When HfPd₂Cd [Fm3̄m] is calculated with DFT (r2SCAN), the ρ_calc is 12.09 g/cm3, the cohesive energy of the solid is 4.53 eV/atom and the DOS at the Fermi level is 0.51 per eV per atom. We ran DFT (r2SCAN) on Ce₂Os₆B [Fm3̄m] and found that its ρ_calc is 16.93 g/cm3, its E_hull (compound itself excluded from the hull) is 229 meV per atom, its cohesive energy of the solid is 7.02 eV/atom and its DOS at the Fermi level is 0.66 per eV per atom. We ran DFT (r2SCAN) on Zr3TiCo4 [Im-3m] and found that its ρ_calc is 7.34 g/cm3, its cohesive energy of the solid is 5.39 eV/atom and its DOS at the Fermi level is 0.536 per eV per atom. We ran r²SCAN+U on BaTmFe₄O₇ [C2] and found that its ρ_calc is 6.05 g/cm3 and its E_hull (compound itself excluded from the hull) is 38 meV per atom.